1. WC (No. 187), V_C–Cl complex, Cl adjacent to 6 W and 8 C, including the cost of creating the vacancy, HCl as Cl source with H2 as by-product, elemental reservoir for the removed C: PBEsol on rescaled r2SCAN geometries (remark: not checked against measurements) energy of solution ΔE_sol (ZPE not included) 3.96 eV, E_sol incl. r2SCAN ZPE 3.99 eV